Relaxed structures from a DFT study of As on Si's site near the interface of Si4O5N2 on Si(001)

They can include metastable forms and reference structures, such as a clean host or a free molecule. Learned potentials proposed many of the starting structures, and made any amorphous part.

A periodic cell (AsH6N22O54Si153, charge +1), relaxed in r2SCAN:
236
Lattice="11.5491 0 0 0 11.5491 0 -0.5436 -0.5228 28.8671" pbc="T T T"
O 10.905 7.319 0.162
O 3.31 11.327 0.322
O 0.407 11.357 0.301
Si 10.314 11.41 0.515
Si 9.258 3.817 0.572
O 5.122 6.016 0.573
Si 4.575 7.538 0.641
Si 4.952 11.249 0.631
Si 2.179 3.577 0.747
Si 5.121 3.261 0.826
Si 9.454 7.469 1.017
Si 2.28 7.604 1.017
Si 1.857 11.353 1.124
Si 9.574 1.777 1.817
O 5.57 8.063 1.819
Si 5.455 5.223 2.015
Si 9.556 9.589 1.983
Si 5.477 1.449 2.141
Si 1.794 5.557 2.053
Si 9.414 5.516 2.205
Si 1.846 1.812 2.272
Si 5.541 9.652 2.282
Si 1.821 9.43 2.388
Si 7.581 1.723 3.262
Si 11.354 1.857 3.431
Si 7.397 5.579 3.382
Si 11.408 5.56 3.448
Si 7.614 9.648 3.397
Si 3.664 5.559 3.517
Si 11.345 9.453 3.526
Si 3.709 1.712 3.659
Si 3.699 9.558 3.74
Si 7.5 3.647 4.733
Si 7.505 7.59 4.688
Si 7.583 -0.068 4.819
Si 11.356 7.5 4.827
Si 11.362 11.442 4.796
Si 3.702 3.683 4.926
Si 11.379 3.7 4.874
Si 3.702 7.51 4.881
Si 3.646 11.43 5.066
Si 9.403 7.525 6.138
Si 9.474 -0.11 6.199
Si 1.749 3.679 6.246
Si 5.65 3.67 6.22
Si 9.412 3.698 6.17
Si 1.739 7.528 6.194
Si 5.65 7.544 6.18
Si 5.663 11.421 6.229
Si 1.669 11.428 6.262
Si 9.418 5.626 7.546
Si 1.708 9.468 7.542
Si 9.441 9.472 7.512
Si 1.726 1.776 7.619
Si 5.629 1.764 7.597
Si 9.454 1.789 7.576
Si 1.746 5.624 7.586
Si 5.653 5.622 7.557
Si 5.625 9.471 7.551
Si 3.683 1.75 8.924
Si 7.537 1.756 8.948
Si 3.701 5.63 8.92
Si 11.354 5.628 8.931
Si 3.653 9.489 8.87
Si 7.539 9.484 8.915
Si 11.355 9.479 8.906
Si 11.365 1.776 8.962
Si 7.535 5.627 8.956
Si -0.176 -0.166 10.313
Si 3.662 -0.173 10.283
Si 7.524 -0.164 10.322
Si -0.175 3.692 10.298
Si 3.686 3.674 10.264
Si 7.522 3.679 10.28
Si -0.175 7.583 10.277
Si 3.662 7.593 10.257
Si 7.533 7.579 10.286
Si 9.437 3.642 11.62
Si 1.772 3.656 11.637
Si 5.599 3.683 11.632
Si 9.463 7.604 11.634
Si 5.584 7.658 11.613
Si 1.765 -0.175 11.685
Si 5.565 -0.164 11.663
Si 9.456 -0.158 11.685
Si 1.748 7.557 11.656
Si 9.478 5.611 12.845
Si 5.537 5.692 12.85
Si 5.563 1.755 13.017
Si 1.755 5.584 12.963
Si 1.747 1.752 13.059
Si 9.442 1.758 13.057
Si 1.803 9.461 13.08
Si 5.615 9.522 13.113
Si 9.448 9.493 13.078
Si 7.514 5.772 14.046
Si -0.215 5.434 14.248
Si 3.693 5.669 14.309
Si -0.185 1.706 14.44
Si 7.479 1.722 14.383
Si 3.675 1.81 14.436
Si -0.152 9.419 14.401
Si 3.712 9.458 14.528
Si 7.555 9.623 14.518
Si 7.324 3.855 15.289
Si -0.128 7.361 15.525
Si 7.524 7.547 15.593
Si 3.61 3.803 15.749
Si -0.186 -0.237 15.812
Si 3.738 -0.101 15.817
Si -0.266 3.609 15.835
Si 3.73 7.471 15.87
Si 7.62 -0.016 16.06
Si 9.064 3.853 16.75
Si 5.62 4.442 16.804
Si 9.483 7.08 16.77
Si 5.772 6.796 16.947
Si 1.682 6.871 16.921
Si 1.749 0.182 17.019
H 1.732 1.681 17.035
Si 1.699 4.368 17.062
Si 5.581 -0.044 17.316
N 9.279 5.425 17.411
Si 9.678 -0.041 17.479
O 8.304 2.757 17.79
O 1.366 7.828 18.228
O 5.359 10.108 18.217
N 5.653 1.339 18.441
O 6.039 3.952 18.354
N 9.766 7.629 18.414
O 10.236 1.11 18.546
O 6.263 6.976 18.512
O 9.469 10.233 18.466
Si 6.901 2.599 18.614
O 1.974 3.716 18.556
Si 9.689 6.002 18.943
Si 1.841 -0.054 19.35
Si 9.379 8.931 19.418
O 11.116 5.431 19.464
N 3.554 -0.107 19.624
O 3.41 8.661 19.569
Si 4.421 9.935 19.556
Si 1.801 8.367 19.679
Si 4.536 1.316 19.796
Si 7.122 7.062 19.882
Si 10.866 1.316 20.043
N 1.042 1.485 19.955
Si 1.917 3.038 20.029
N 7.792 8.661 20.015
N 1.175 9.985 20.03
O 7.401 2.322 20.124
N 8.47 5.922 20.122
N 3.48 2.526 20.573
O 1.342 7.1 20.682
O 7.554 -0.303 20.811
Si 0.437 5.697 20.812
O 10.363 9.018 20.762
O 5.404 9.701 20.82
O 10.611 -0.007 20.935
O 10.144 2.497 20.905
H 6.141 6.836 20.945
O 1.315 4.291 20.982
Si 7.009 9.743 21.065
Si 7.039 1.181 21.24
Si -0.102 10.18 21.161
N 5.36 1.154 21.356
Si 8.998 5.644 21.721
N 10.734 5.865 22.029
H 2.884 0.538 22.097
Si 3.872 1.62 22.073
O 8.611 4.159 22.234
Si 9.233 2.675 22.253
O 7.991 1.644 22.467
O 8.102 6.684 22.584
O 7.312 9.272 22.605
O 0.573 10.326 22.646
Si 7.228 7.821 23.315
O 5.643 7.419 23.38
O 10.151 2.474 23.574
O 3.942 2.058 23.65
H 1.23 4.74 23.72
Si 10.938 6.18 23.704
O 10.785 7.767 24.052
Si 1.04 10.868 24.118
H 7.05 4.411 24.339
N 0.844 5.474 24.302
O 3.224 8.091 24.345
O 2.534 -0.078 24.371
O 0.061 0.534 24.542
O 9.657 5.549 24.502
Si 4.709 7.522 24.694
Si 3.589 1.045 24.91
Si 10.514 1.638 24.887
N 7.836 7.77 24.924
N 0.884 9.49 25.117
N 7.098 4.966 25.184
Si 8.368 6.109 25.319
Si 10.903 8.781 25.314
O 4.927 0.298 25.432
O 4.581 6.041 25.395
O 9.795 9.947 25.425
Si 2.2 8.517 25.547
O 9.278 0.963 25.672
N 5.379 8.642 25.817
O -0.329 2.765 25.878
Si 1.374 5.57 25.924
Si 7.059 8.858 26.032
N 7.285 10.584 26.027
O 3.016 1.949 26.133
Si 5.718 5.157 26.181
O 1.803 7.085 26.226
Si 8.914 11.034 26.262
O 2.415 4.443 26.408
Si 5.941 -0.056 26.665
O 10.885 7.933 26.695
O 2.957 9.391 26.661
N 5.07 3.686 26.807
Si 3.385 3.279 27.014
N -0.005 5.303 27.013
N 8.848 6.178 26.953
Si 4.457 9.119 27.174
O 6.505 1.326 27.313
As -0.428 3.628 27.319
O 6.281 6.042 27.433
Si 10.409 6.584 27.431
O 7.445 8.402 27.553
N 5.106 10.555 27.883
O 9.232 11 27.85
Si 6.024 2.753 27.956
O 9.622 3.471 28.021
Si 7.601 6.82 27.965
O 4.376 7.894 28.208
O 0.547 2.746 28.366
H 1.198 7.301 28.531
O 7.314 3.475 28.621
N 3.109 2.985 28.717

A periodic cell (AsH6N22O54Si153, net moment 1 μB), relaxed in r2SCAN:
236
Lattice="11.5491 0 0 0 11.5491 0 -0.5436 -0.5228 28.8671" pbc="T T T"
O 10.692 4.509 0.197
O 10.919 7.371 0.188
O 0.382 11.38 0.339
O 3.302 11.356 0.331
Si 10.29 11.469 0.521
Si 2.105 3.575 0.55
O 5.148 6.054 0.608
Si 4.577 7.568 0.649
Si 4.949 11.29 0.606
Si 9.306 3.938 0.74
Si 5.176 3.326 0.806
Si 9.472 7.477 1.012
Si 2.263 7.616 0.982
Si 1.845 11.39 1.128
Si 9.524 1.823 1.877
O 5.522 8.101 1.87
Si 1.726 5.547 1.969
Si 9.53 9.613 1.98
Si 5.468 1.5 2.13
Si 5.424 5.264 2.058
Si 1.808 1.883 2.215
Si 5.513 9.697 2.295
Si 9.284 5.622 2.365
Si 1.806 9.44 2.368
Si 7.547 1.747 3.29
Si 11.34 1.881 3.425
Si 11.371 5.597 3.434
Si 7.591 9.688 3.404
Si 3.573 5.582 3.481
Si 7.294 5.665 3.496
Si 11.327 9.486 3.513
Si 3.667 1.759 3.612
Si 3.662 9.594 3.74
Si 11.349 -0.079 4.796
Si 7.549 -0.038 4.84
Si 7.46 3.68 4.76
Si 11.338 7.53 4.825
Si 7.448 7.67 4.752
Si 3.666 3.717 4.908
Si 11.358 3.736 4.865
Si 3.664 7.533 4.867
Si 3.614 -0.069 5.044
Si 9.382 7.561 6.142
Si 5.622 -0.1 6.229
Si 9.455 -0.083 6.196
Si 1.723 3.704 6.239
Si 5.604 3.694 6.223
Si 9.393 3.724 6.166
Si 1.715 7.562 6.194
Si 5.588 7.59 6.206
Si 1.649 -0.091 6.261
Si 9.399 5.652 7.54
Si 1.692 9.499 7.543
Si 9.422 9.503 7.515
Si 1.703 1.804 7.617
Si 5.594 1.789 7.599
Si 9.435 1.815 7.572
Si 1.723 5.65 7.578
Si 5.617 5.649 7.557
Si 5.578 9.512 7.567
Si 3.655 1.768 8.929
Si 7.514 1.774 8.938
Si 3.673 5.65 8.92
Si 7.511 5.648 8.943
Si 11.334 5.649 8.924
Si 3.621 9.516 8.888
Si 7.513 9.507 8.907
Si 11.336 9.503 8.904
Si 11.343 1.795 8.959
Si -0.191 -0.146 10.311
Si 3.639 -0.15 10.293
Si 7.505 -0.145 10.315
Si -0.192 3.712 10.291
Si 3.664 3.693 10.261
Si 7.504 3.697 10.266
Si -0.19 7.602 10.269
Si 3.64 7.609 10.258
Si 7.512 7.597 10.273
Si 1.753 3.667 11.634
Si 5.584 3.694 11.62
Si 9.418 3.654 11.608
Si 9.445 7.617 11.622
Si 5.568 7.668 11.606
Si 1.743 -0.162 11.69
Si 5.551 -0.153 11.661
Si 9.437 -0.147 11.676
Si 1.728 7.569 11.655
Si 9.464 5.621 12.831
Si 5.526 5.701 12.838
Si 5.555 1.768 13.007
Si 9.428 1.768 13.045
Si 1.74 5.594 12.958
Si 1.732 1.763 13.056
Si 1.789 9.468 13.078
Si 5.604 9.528 13.106
Si 9.434 9.501 13.068
Si 7.503 5.778 14.038
Si -0.231 5.434 14.238
Si 3.685 5.672 14.298
Si -0.201 1.706 14.431
Si 7.47 1.725 14.376
Si 3.668 1.813 14.424
Si -0.168 9.418 14.394
Si 3.702 9.458 14.519
Si 7.545 9.624 14.512
Si 7.32 3.859 15.277
Si -0.137 7.356 15.514
Si 7.522 7.547 15.588
Si 3.607 3.804 15.733
Si -0.195 -0.238 15.801
Si 3.735 -0.101 15.801
Si -0.275 3.607 15.823
Si 3.732 7.468 15.861
Si 7.617 -0.017 16.05
Si 9.058 3.846 16.743
Si 5.616 4.442 16.792
Si 9.481 7.067 16.768
Si 5.775 6.795 16.949
Si 1.682 6.854 16.897
Si 1.746 0.187 16.997
H 1.722 1.685 16.992
Si 1.697 4.355 17.05
Si 5.577 -0.051 17.302
N 9.28 5.413 17.404
Si 9.676 -0.058 17.478
O 8.297 2.74 17.767
O 1.377 7.808 18.199
O 5.366 10.096 18.191
O 6.038 3.944 18.333
N 5.643 1.333 18.416
N 9.773 7.615 18.4
O 9.458 10.205 18.44
O 1.982 3.692 18.53
O 6.278 6.965 18.505
O 10.236 1.072 18.552
Si 6.893 2.587 18.598
Si 9.698 5.99 18.943
Si 1.846 -0.069 19.323
Si 9.386 8.912 19.41
O 11.129 5.426 19.453
O 3.428 8.638 19.536
Si 4.432 9.918 19.537
N 3.559 -0.127 19.593
Si 1.818 8.346 19.651
Si 4.533 1.3 19.782
N 1.047 1.466 19.929
Si 7.134 7.047 19.887
Si 1.918 3.02 20.014
N 7.8 8.649 20.007
N 1.182 9.962 19.96
Si 10.874 1.281 20.054
O 7.387 2.312 20.102
N 8.482 5.913 20.116
N 3.481 2.508 20.553
O 1.36 7.084 20.652
O 10.386 8.992 20.734
O 7.56 -0.309 20.783
Si 0.445 5.686 20.814
O 5.417 9.689 20.798
O 10.121 2.462 20.869
H 6.138 6.82 20.934
O 10.667 -0.044 20.959
O 1.317 4.272 20.952
Si 7.022 9.736 21.06
Si -0.054 10.13 21.146
Si 7.038 1.171 21.227
N 5.357 1.129 21.331
Si 9.017 5.64 21.727
N 10.75 5.866 22.025
H 2.879 0.52 22.071
Si 3.873 1.597 22.063
Si 9.238 2.661 22.244
O 8.614 4.148 22.196
O 7.977 1.645 22.449
O 8.11 6.702 22.547
O 7.333 9.278 22.595
O 0.712 10.162 22.579
Si 7.259 7.827 23.321
O 5.673 7.438 23.377
O 10.173 2.459 23.518
O 3.961 2.026 23.632
Si 10.969 6.153 23.722
H 0.999 4.504 23.867
O 10.819 7.733 24.096
Si 1.087 10.787 24.062
O 0.02 0.404 24.269
N 0.861 5.418 24.287
O 3.268 8.104 24.347
O 2.558 -0.105 24.366
H 7.096 4.392 24.371
O 9.641 5.528 24.444
Si 4.75 7.541 24.702
Si 10.702 1.645 24.814
Si 3.618 1.015 24.904
N 7.874 7.774 24.921
N 0.919 9.457 25.12
N 7.126 4.983 25.19
Si 8.411 6.103 25.33
O 4.971 0.263 25.392
O 4.632 6.072 25.413
Si 10.942 8.747 25.368
O 9.833 9.915 25.48
O 9.449 0.97 25.649
O 0.056 2.672 25.645
Si 2.22 8.459 25.553
N 5.431 8.668 25.82
Si 1.331 5.487 25.953
Si 7.12 8.886 26.026
N 7.345 10.617 26.02
O 3.116 1.923 26.142
Si 8.989 -0.467 26.246
Si 5.757 5.176 26.194
O 1.81 7.024 26.178
O 2.513 4.458 26.364
Si 5.975 -0.047 26.645
O 10.923 7.916 26.749
O 2.976 9.323 26.686
N 5.133 3.702 26.822
Si 3.427 3.285 26.992
N 0.002 5.233 27.019
N 8.899 6.171 26.958
As 10.811 3.481 27.212
Si 4.493 9.12 27.171
O 6.502 1.333 27.316
O 6.323 6.058 27.45
Si 10.494 6.508 27.457
O 7.5 8.42 27.545
O 9.228 -0.478 27.862
Si 6.149 2.801 27.947
Si 7.658 6.834 27.947
N 5.114 10.575 27.873
O 0.631 2.751 28.125
O 4.454 7.922 28.243
O 7.574 3.425 28.452
H 1.212 7.364 28.494
N 3.162 3.005 28.711

A periodic cell (AsH6N22O54Si153, net moment 1 μB), relaxed in r2SCAN:
236
Lattice="11.5491 0 0 0 11.5491 0 -0.5436 -0.5228 28.8671" pbc="T T T"
O 10.891 7.406 0.157
O 3.298 11.334 0.312
O 0.401 11.37 0.282
Si 10.312 11.424 0.503
O 5.133 6.028 0.584
Si 4.941 11.255 0.606
Si 2.098 3.61 0.651
Si 4.572 7.544 0.652
Si 5.147 3.295 0.761
Si 8.679 3.622 0.874
O 9.85 4.742 1.034
Si 2.276 7.618 1.02
Si 9.468 7.61 1.02
Si 1.845 11.38 1.114
O 5.565 8.076 1.831
Si 9.514 1.669 1.9
Si 5.496 5.222 2.007
Si 9.557 9.678 2.001
Si 5.472 1.475 2.098
Si 1.829 5.567 2.055
Si 1.826 1.858 2.225
Si 9.567 5.771 2.343
Si 5.541 9.669 2.276
Si 1.823 9.455 2.378
Si 7.543 1.65 3.303
Si 7.467 5.553 3.349
Si 11.355 1.883 3.425
Si 7.61 9.652 3.41
Si 3.697 5.574 3.513
Si 11.357 9.497 3.535
Si 3.693 1.736 3.614
Si -0.026 5.655 3.558
Si 3.699 9.577 3.735
Si 7.516 3.623 4.716
Si 7.532 7.577 4.682
Si 11.369 -0.067 4.808
Si 3.714 3.692 4.911
Si 11.393 3.726 4.882
Si 3.727 7.528 4.879
Si 11.407 7.581 4.897
Si 7.553 11.45 4.871
Si 3.647 -0.089 5.045
Si 9.476 -0.102 6.207
Si 1.767 3.691 6.246
Si 5.663 3.674 6.206
Si 9.419 3.705 6.167
Si 9.419 7.547 6.152
Si 1.79 7.573 6.233
Si 5.674 7.554 6.178
Si 1.682 -0.097 6.265
Si 5.639 11.416 6.254
Si 5.661 5.626 7.548
Si 9.427 5.635 7.543
Si 9.451 9.488 7.527
Si 1.742 1.794 7.625
Si 5.635 1.775 7.598
Si 9.461 1.799 7.578
Si 1.761 5.639 7.586
Si 1.739 9.505 7.568
Si 5.625 9.47 7.566
Si 3.695 1.762 8.932
Si 7.544 1.765 8.949
Si 3.713 5.637 8.92
Si 11.364 5.636 8.927
Si 3.669 9.501 8.898
Si 7.545 9.497 8.921
Si 11.37 9.491 8.913
Si 11.375 1.784 8.961
Si 7.541 5.635 8.95
Si -0.166 -0.155 10.317
Si 3.678 -0.158 10.296
Si 7.531 -0.153 10.327
Si -0.168 3.7 10.296
Si 3.694 3.684 10.268
Si 7.527 3.688 10.277
Si -0.166 7.589 10.276
Si 3.667 7.595 10.265
Si 7.537 7.586 10.284
Si 9.442 3.647 11.617
Si 1.777 3.661 11.637
Si 5.606 3.689 11.634
Si 9.469 7.609 11.63
Si 5.59 7.662 11.616
Si 1.773 -0.168 11.689
Si 5.576 -0.154 11.673
Si 9.463 -0.151 11.686
Si 1.752 7.558 11.66
Si 9.483 5.615 12.841
Si 5.542 5.696 12.851
Si 5.57 1.763 13.022
Si 1.757 5.586 12.966
Si 1.751 1.757 13.06
Si 9.446 1.764 13.056
Si 1.807 9.463 13.08
Si 5.62 9.525 13.115
Si 9.452 9.496 13.076
Si 7.519 5.774 14.044
Si -0.214 5.434 14.248
Si 3.697 5.669 14.309
Si -0.183 1.707 14.438
Si 7.484 1.724 14.384
Si 3.679 1.812 14.437
Si -0.15 9.419 14.399
Si 3.715 9.458 14.526
Si 7.56 9.624 14.517
Si 7.327 3.857 15.286
Si -0.128 7.359 15.523
Si 7.526 7.547 15.59
Si 3.611 3.803 15.748
Si -0.189 -0.237 15.809
Si 3.736 -0.103 15.814
Si -0.267 3.608 15.833
Si 3.731 7.47 15.869
Si 7.62 -0.016 16.058
Si 9.063 3.849 16.747
Si 5.621 4.441 16.8
Si 9.482 7.074 16.768
Si 5.772 6.794 16.942
Si 1.682 6.864 16.916
Si 1.746 0.181 17.015
H 1.731 1.68 17.024
Si 1.699 4.363 17.06
Si 5.577 -0.049 17.312
N 9.28 5.419 17.406
Si 9.673 -0.046 17.478
O 8.3 2.751 17.782
O 1.366 7.819 18.221
O 5.358 10.102 18.21
O 6.04 3.949 18.348
N 5.644 1.338 18.428
N 9.76 7.623 18.407
O 10.229 1.101 18.545
O 1.971 3.705 18.548
O 6.262 6.971 18.504
O 9.456 10.223 18.455
Si 6.897 2.592 18.608
Si 9.685 5.997 18.942
Si 1.834 -0.062 19.344
Si 9.368 8.923 19.411
O 11.114 5.43 19.459
N 3.55 -0.115 19.609
O 3.407 8.652 19.56
Si 4.417 9.928 19.55
Si 1.797 8.357 19.675
Si 4.529 1.311 19.787
N 1.034 1.476 19.948
Si 7.116 7.052 19.881
Si 10.858 1.305 20.047
Si 1.908 3.03 20.026
N 7.782 8.654 20.009
N 1.168 9.975 20.01
O 7.396 2.308 20.113
N 8.462 5.913 20.113
N 3.472 2.517 20.562
O 1.336 7.092 20.675
O 10.357 9.003 20.746
O 7.548 -0.313 20.803
Si 0.424 5.691 20.819
O 5.399 9.695 20.814
O 10.609 -0.026 20.926
O 10.132 2.481 20.903
H 6.124 6.824 20.931
O 1.303 4.282 20.971
Si 7.004 9.734 21.067
Si 7.034 1.172 21.235
Si -0.106 10.16 21.151
N 5.354 1.147 21.341
Si 8.986 5.635 21.72
N 10.718 5.86 22.024
H 2.883 0.515 22.071
Si 3.863 1.603 22.063
O 8.592 4.146 22.212
Si 9.229 2.666 22.264
O 7.98 1.637 22.462
O 8.078 6.685 22.554
O 7.308 9.264 22.602
O 0.579 10.272 22.622
Si 7.218 7.811 23.316
O 5.629 7.425 23.364
O 3.927 2.036 23.635
O 10.143 2.474 23.571
Si 10.919 6.159 23.714
H 1.079 4.602 23.789
O 10.764 7.744 24.063
Si 1.011 10.838 24.101
O 2.501 -0.095 24.334
H 7.041 4.405 24.338
N 0.808 5.437 24.295
O 3.206 8.086 24.329
O 0.015 0.493 24.466
O 9.61 5.53 24.467
Si 4.691 7.526 24.679
Si 3.563 1.009 24.886
Si 10.559 1.663 24.903
N 7.825 7.751 24.921
N 0.865 9.469 25.108
N 7.081 4.962 25.18
Si 8.359 6.09 25.334
Si 10.88 8.771 25.322
O 4.888 0.206 25.357
O 4.576 6.054 25.388
O 9.779 9.947 25.414
Si 2.165 8.468 25.536
O 9.296 0.97 25.672
N 5.367 8.638 25.805
O -0.229 2.734 25.855
Si 1.277 5.51 25.954
Si 7.053 8.841 26.027
N 7.28 10.564 26.005
O 3.029 1.905 26.123
Si 5.7 5.16 26.169
O 1.753 7.042 26.186
Si 8.908 11.046 26.248
O 2.412 4.435 26.355
Si 5.894 -0.117 26.602
N 5.038 3.68 26.742
O 10.844 7.956 26.711
O 2.926 9.329 26.663
Si 3.345 3.272 26.974
N -0.065 5.276 27.016
N 8.844 6.163 26.966
O 6.405 1.278 27.22
Si 4.433 9.087 27.163
As 10.715 3.588 27.314
O 6.278 6.01 27.443
Si 10.429 6.566 27.433
O 7.422 8.382 27.549
Si 6.03 2.737 27.825
O 9.201 11.005 27.85
N 5.074 10.528 27.855
Si 7.598 6.802 27.969
O 7.508 3.317 28.238
O 4.389 7.872 28.209
O 0.41 2.882 28.375
H 1.208 7.298 28.526
N 3.094 2.997 28.687

A periodic cell (AsH6N22O54Si153, net moment 1 μB), relaxed in r2SCAN:
236
Lattice="11.5491 0 0 0 11.5491 0 -0.5436 -0.5228 28.8671" pbc="T T T"
O 10.87 7.346 0.18
Si 9.36 4.204 0.289
O 0.435 11.242 0.293
O 3.326 11.304 0.341
Si 10.346 11.277 0.545
Si 2.1 3.599 0.642
O 5.135 6.049 0.577
Si 4.57 7.566 0.642
Si 4.97 11.273 0.633
O 9.648 2.665 0.706
Si 5.153 3.324 0.776
Si 9.422 7.448 1.026
Si 2.269 7.608 1.014
Si 1.868 11.329 1.132
O 5.547 8.08 1.842
Si 9.654 1.558 1.928
Si 5.434 5.251 2.023
Si 1.785 5.549 2.029
Si 9.553 9.525 2.011
Si 5.502 1.501 2.101
Si 1.841 1.828 2.213
Si 9.342 5.519 2.239
Si 5.548 9.671 2.296
Si 1.837 9.419 2.411
Si 7.597 1.706 3.267
Si 11.389 5.547 3.417
Si 7.352 5.596 3.421
Si 7.614 9.644 3.419
Si 11.414 1.809 3.485
Si 3.635 5.572 3.513
Si 11.355 9.426 3.543
Si 3.709 1.731 3.605
Si 3.71 9.562 3.759
Si 7.498 3.638 4.736
Si 7.487 7.596 4.721
Si 7.575 -0.069 4.838
Si 11.352 7.469 4.829
Si 11.383 11.405 4.833
Si 3.699 3.684 4.908
Si 11.384 3.697 4.869
Si 3.703 7.511 4.893
Si 3.651 -0.09 5.046
Si 9.401 7.519 6.146
Si 1.752 3.684 6.243
Si 5.643 3.666 6.215
Si 9.416 3.695 6.166
Si 1.737 7.52 6.199
Si 5.638 7.548 6.207
Si 5.654 11.422 6.237
Si 9.475 11.435 6.207
Si 1.692 11.418 6.277
Si 9.419 5.619 7.55
Si 9.438 9.468 7.518
Si 1.726 1.778 7.618
Si 5.623 1.765 7.602
Si 9.454 1.789 7.577
Si 1.753 5.62 7.593
Si 5.649 5.615 7.563
Si 1.717 9.459 7.551
Si 5.612 9.477 7.566
Si 3.678 1.75 8.93
Si 7.535 1.755 8.949
Si 3.702 5.626 8.931
Si 11.356 5.625 8.932
Si 3.65 9.484 8.89
Si 7.535 9.483 8.919
Si 11.356 9.48 8.908
Si 11.365 1.776 8.963
Si 7.534 5.621 8.958
Si -0.176 -0.166 10.315
Si 3.656 -0.173 10.292
Si 7.523 -0.165 10.325
Si -0.175 3.691 10.3
Si 3.685 3.671 10.272
Si 7.522 3.675 10.283
Si -0.174 7.582 10.277
Si 3.663 7.588 10.27
Si 7.53 7.576 10.287
Si 9.436 3.639 11.622
Si 1.77 3.654 11.642
Si 5.599 3.678 11.636
Si 9.463 7.603 11.634
Si 5.585 7.654 11.621
Si 1.76 -0.175 11.693
Si 5.564 -0.166 11.667
Si 9.454 -0.159 11.687
Si 1.745 7.556 11.663
Si 9.478 5.61 12.844
Si 5.537 5.688 12.854
Si 5.563 1.752 13.021
Si 1.752 5.582 12.967
Si 1.743 1.751 13.065
Si 9.44 1.756 13.059
Si 1.798 9.46 13.086
Si 5.615 9.52 13.118
Si 9.447 9.492 13.081
Si 7.515 5.77 14.047
Si -0.219 5.433 14.251
Si 3.692 5.666 14.31
Si -0.189 1.705 14.444
Si 7.479 1.718 14.387
Si 3.674 1.808 14.438
Si -0.157 9.419 14.409
Si 3.71 9.456 14.53
Si 7.555 9.622 14.522
Si 7.325 3.853 15.289
Si -0.131 7.357 15.528
Si 7.526 7.544 15.594
Si -0.192 -0.234 15.819
Si 3.735 -0.103 15.818
Si -0.271 3.608 15.838
Si 3.608 3.801 15.75
Si 3.731 7.468 15.87
Si 7.621 -0.018 16.067
Si 9.06 3.849 16.754
Si 5.618 4.443 16.801
Si 9.482 7.072 16.777
Si 5.773 6.796 16.948
Si 1.683 6.863 16.918
Si 1.746 0.186 17.019
H 1.731 1.685 17.025
Si 1.696 4.362 17.064
Si 5.577 -0.045 17.316
N 9.275 5.418 17.418
Si 9.676 -0.04 17.494
O 8.298 2.75 17.786
O 1.374 7.82 18.223
O 5.357 10.106 18.213
O 6.037 3.954 18.348
N 5.645 1.341 18.434
N 9.764 7.622 18.415
O 6.265 6.977 18.509
O 9.473 10.222 18.462
O 10.223 1.101 18.573
Si 6.894 2.598 18.613
O 1.967 3.709 18.555
Si 9.682 5.998 18.954
Si 1.836 -0.056 19.348
Si 9.381 8.924 19.42
O 11.109 5.43 19.473
N 3.55 -0.11 19.615
O 3.414 8.656 19.568
Si 4.42 9.934 19.555
Si 1.804 8.36 19.676
Si 4.529 1.315 19.793
Si 7.118 7.066 19.888
N 1.034 1.48 19.958
Si 1.906 3.035 20.034
N 7.79 8.666 20.011
N 1.172 9.977 20.005
Si 10.86 1.303 20.073
O 7.39 2.332 20.121
N 8.461 5.926 20.128
N 3.472 2.523 20.567
O 1.34 7.097 20.677
O 7.554 -0.289 20.79
Si 0.425 5.698 20.828
O 10.37 9.003 20.756
O 5.408 9.708 20.816
O 10.134 2.478 20.933
H 6.124 6.846 20.939
O 10.627 -0.028 20.958
O 1.302 4.287 20.98
Si 7.014 9.756 21.061
Si 7.034 1.189 21.238
Si -0.086 10.156 21.164
N 5.354 1.152 21.346
Si 8.988 5.654 21.736
N 10.722 5.883 22.036
H 2.882 0.529 22.086
Si 3.866 1.614 22.07
O 8.598 4.164 22.226
Si 9.225 2.678 22.288
O 7.971 1.652 22.471
O 8.079 6.711 22.567
O 7.33 9.302 22.598
O 0.631 10.251 22.623
Si 7.227 7.854 23.32
O 5.635 7.486 23.368
O 3.94 2.054 23.638
O 10.118 2.493 23.608
Si 10.927 6.186 23.724
H 1.077 4.618 23.806
O 10.782 7.768 24.093
Si 1.044 10.847 24.1
H 7.045 4.436 24.335
N 0.819 5.463 24.302
O 3.213 8.143 24.344
O 2.532 -0.081 24.366
O 0.027 0.499 24.403
O 9.611 5.563 24.471
Si 4.7 7.582 24.685
Si 3.585 1.045 24.906
Si 10.606 1.67 24.91
N 7.832 7.803 24.925
N 0.874 9.501 25.135
N 7.069 5.016 25.162
Si 8.354 6.135 25.323
O 4.931 0.302 25.419
O 4.561 6.1 25.368
Si 10.895 8.794 25.353
O 9.79 9.964 25.444
Si 2.178 8.507 25.56
O 9.379 0.989 25.747
O -0.115 2.725 25.826
N 5.383 8.692 25.815
Si 1.289 5.542 25.959
Si 7.069 8.906 26.034
N 7.306 10.635 26.041
O 3.026 1.957 26.118
Si 5.688 5.212 26.152
O 1.757 7.075 26.198
Si 8.948 11.068 26.303
O 2.421 4.479 26.386
Si 5.946 -0.017 26.662
O 10.852 7.977 26.746
O 2.943 9.372 26.681
N 5.047 3.734 26.761
Si 3.362 3.307 26.981
N -0.069 5.297 27.012
N 8.835 6.193 26.959
Si 4.455 9.151 27.174
O 6.482 1.38 27.297
As 10.749 3.609 27.276
O 6.248 6.114 27.394
Si 10.419 6.58 27.443
O 7.453 8.439 27.553
Si 6.086 2.861 27.874
N 5.103 10.591 27.878
O 9.229 10.964 27.902
Si 7.582 6.852 27.952
O 7.468 3.656 28.223
O 4.401 7.943 28.234
O 0.397 2.893 28.37
H 1.178 7.332 28.537
N 3.104 2.999 28.688
